We ran PBEsol on trigonal ZnHg<sub>7</sub>Se<sub>4</sub>Te<sub>4</sub> (P3m1, #156) and found that its volume is 30.9 Å³ per atom.
When rhombohedral AgCu<sub>8</sub> (R-3, #148) is calculated with SG4 (remark: doubtful: it includes the strain energy of another functional's geometry), the energy of formation is 0.05 eV per atom.
When a Ge-on-P substitution (site 1 of 8) in monoclinic In<sub>5</sub>Al<sub>3</sub>P<sub>8</sub> (Cm, #8) (1 out of 16) is calculated with r2SCAN (remark: doubtful: the moment doesn't fit the electron count, so bands are partly filled on this k-mesh), the calculated widest gap near the Fermi level is 0.979 eV and the calculated gap between filled and empty levels is 0.000 eV.
When hexagonal KZnSb (P-6m2, #187) is calculated with r2SCAN, the lattice constant a is 4.510 Å and the lattice constant c is 5.367 Å.
We ran PET-OMat-S (machine-learned potential) on a neutral Ag monovacancy in rhombohedral Ca<sub>2</sub>Pd<sub>3</sub>Ag (R-3m, #166) (24-atom cell, μ<sub>i</sub> = μ<sub>i</sub>(pure element)) and found that its defect formation energy is 1.37 eV.
We ran OFR2 on tetragonal Rh<sub>4</sub>Cu (I4/m, #87) and found that its density of states within about 0.2 eV of the Fermi level is 1.170 states/eV per atom.
We ran LDA on the (311) surface of Ta (Im-3m) (3.5 Å film) (remark: doubtful: it includes the strain energy of another functional's geometry) and found that its surface energy is 3.05 J/m². In the lab, Ta (bcc, Im-3m) shows a mean surface energy of 2.9 J/m² (value for 0 K).
When the (010) surface of MgHg2SSe2 (Cmc21) (3.6 Å film) is calculated with PBEsol, the electron affinity is 4.04 eV.
We ran HSE06 on a Hf-on-Pb substitution in pyrite-type lead dioxide (1 out of 8) and found that its calculated widest gap near the Fermi level is 0.752 eV and its calculated gap between filled and empty levels is 0.752 eV. In experiments on undoped PbO2 (β, P42/mnm), the optical gap is 1.7 eV.
We ran LDA on the (001) surface of Zr5Te4 (I4/m) (3.8 Å film) and found that its electron affinity is 3.62 eV.
When a neutral Ti monovacancy in tetragonal LaTi<sub>2</sub>Ir<sub>2</sub> (I4/mmm, #139) (25-atom cell, μ<sub>i</sub> = μ<sub>i</sub>(pure element)) is calculated with r2SCAN, the defect formation energy is 2.98 eV.
When a neutral Se-on-Te antisite defect in trigonal Hf<sub>3</sub>S<sub>2</sub>SeTe<sub>3</sub> (P31m, #157) (27-atom cell, μ<sub>i</sub> = μ<sub>i</sub>(pure element)) is calculated with rVV10, the defect formation energy is -0.77 eV.
We ran HSE06 on the (110) surface of orthorhombic Ca<sub>2</sub>LaRh (Cmcm, #63) (t<sub>film</sub> = 3.7 Å) (remark: doubtful: it includes the strain energy of another functional's geometry) and found that its surface energy is 0.70 J/m².
When cubic calcium polonide (Fm-3m, #225) is calculated with HSE06 (remark: doubtful: the differences between the cells may be largely numerical noise or rounding), the elastic constant C11 is 76.95 GPa and the elastic constant C12 is 11.43 GPa.
We ran EV93 on a two-dimensional crystal of monoclinic AsSeCl (C2/m, #12) (N = 2 layers) and found that its ionization potential is 5.59 eV.
When a neutral Ga monovacancy (site 1 of 2) in tetragonal La<sub>5</sub>Ga<sub>4</sub>Al (P4/mmm, #123) (supercell of 40 atoms) is calculated with r2SCAN, the density of states within about 0.4 eV of the Fermi level is 0.644 states/eV per atom.
We ran r2SCAN50 on GeC (P2/m) and found that its calculated widest gap near the Fermi level is 2.283 eV and its calculated gap between filled and empty levels is 2.283 eV.
We ran PBEsol on the (110) surface of AgInSn3 (C2/m) (12.7 Å film) and found that its work function is 4.13 eV.
We ran v2-sregTM on the (110) surface of cubic MgSc<sub>2</sub>Ir (Fm-3m, #225) (t<sub>film</sub> = 11.7 Å) and found that its work function is 4.08 eV.
We ran rVV10 on monoclinic BiRhBr<sub>6</sub> (C2, #5) and found that its calculated smallest direct gap is 1.180 eV.
When monoclinic TiMo<sub>2</sub>Si<sub>3</sub>Ge<sub>3</sub> (C2, #5) is calculated with PET-OMat-S (machine-learned potential), the volume is 14.6 Å³ per atom.
We ran PBEsol on the (11-20) surface of rhombohedral Ir<sub>3</sub>RhCo<sub>4</sub> (R3m, #160) (t<sub>film</sub> = 4.0 Å) and found that its surface energy is 2.92 J/m².
We ran SOGGA on monoclinic Co<sub>8</sub>Pt<sub>3</sub> (C2/m, #12) (remark: doubtful: it includes the strain energy of another functional's geometry) and found that its energy of formation is -0.03 eV per atom.
We ran MACE-MPA-0 (machine-learned potential) on Na2IrO4 (C2/m) (remark: without LO-TO splitting) and found that its top optical phonon is 696 cm⁻¹.